Simulation summary

Crystal  Symmetry  Functional  Remark  top zone-centre optical mode [cm⁻¹]
Nb1 O6 Sr2 Ti1  I4/m  PET-OMAD-S (machine-learned potential)  without LO-TO splitting  795